We ran HSE on the C_i–C_i center in 4H-silicon carbide [P6_3mc, No. 186] (4H polytype, charge +1, spin 1/2, about Cs symmetry, nucleus: C with 1 C at 1.39 Å and 3 Si at 1.88 to 1.89 Å, 1.39 Å from the atom with the most spin) and found that its smallest-magnitude principal component of the carbon-13 HFC tensor is -10.1 MHz, its ¹³C hyperfine tensor eigenvalue with the second-largest absolute value is -11.3 MHz, its largest-magnitude principal value of the ¹³C hyperfine tensor is 22.6 MHz and its part of the ¹³C hyperfine constant a_iso due to core-electron spin polarization is -12.1 MHz.